Calculated properties

formula & symmetry & system & functional & volume [Å³ per atom] \\
\hline
orthorhombic Zr2CaBaO6 & #44 & -2.25% uniaxial strain along [100] & GGA-PBE & 14.1 \\
hexagonal ScInO3 & #194 & - & LDA & 12.5 \\